DFT results

[r²SCAN] B11 AuTi(1 0 0) surface, d_slab = 9.9 Å: work function = 3.74 eV
[HSE06] Zn3Ca2Sr2(0001) surface (R-3m), d_slab = 8.8 Å: work function = 2.42 eV